Simulation summary

With r2SCAN meta-GGA, we obtain for Sc₃Al [Immm] a colour CIELAB (L*) of 80, a colour CIELAB (a*) of -5, a colour CIELAB (b*) of 5 and a colour CIELAB (C*) of 7. Calculations on Tl₂CdSiS₄ [I4̄2m] with r²SCAN+rVV10 yield an energy above hull of 14 meV/atom, a cohesive energy of 3.60 eV/atom, a density of 5.84 g/cm³ and a formation energy with spin-orbit coupling of -0.662 eV/atom. Calculations on lithium vanadium fluorophosphate (LiV(PO₄)F) [P1̄] with r²SCAN+U yield an effective density of valence states at 300 K of 2.8e+20 per cm³, a distance to the next valence band of its spin of 0.15 eV and a distance to the valence top of the other spin of 1.86 eV. With r2SCAN meta-GGA, we obtain for CsCl-type TmCd (remark: metallic, and in good metals electrons carry most of the heat) an electronic thermal conductivity by Wiedemann Franz at 300 K of 35 W/(m K), a bulk over shear modulus of 2.03, a longitudinal sound speed of 3.41 km/s, a transverse sound speed of 1.86 km/s, a mean sound speed of 2.07 km/s, a Debye temperature of 212 K and a minimum lattice thermal conductivity of 0.47 W/(m K). Calculations on Rb₄Pu₃ZrS₈ [R3̄m] with r²SCAN+rVV10 yield an electrons per atom (filled shells, Rb 4p) of 6.0, a band centre from the Fermi level (filled shells, Rb 4p) of -12.54 eV, an electrons per atom (filled shells, Pu 6d) of 2.0, an electrons per atom (filled shells, Pu 5f) of 5.4, a band centre from the Fermi level (filled shells, Pu 5f) of -1.05 eV and an electrons per atom (filled shells, Zr 4d) of 2.5. Calculations on LiPr2OsO6 [P21/c] with r2SCAN meta-GGA yield a sizes of spin moments without 4f moments (with spin-orbit coupling, Os) of 1.31 μB. With r²SCAN+rVV10, we obtain for RbPuSe₄ [P4/nbm] a hole mass (in the ab plane) of 5.6 m_e. Calculations on C₄H₁₀DyN₃O₁₂ [P1̄] with r²SCAN+rVV10 yield a mean Bader charge (Dy) of 2.33 e, a mean Bader charge (C) of 1.02 e, a mean Bader charge (O) of -0.93 e, a mean Bader charge (N) of 0.22 e and a mean Bader charge (H) of 0.41 e.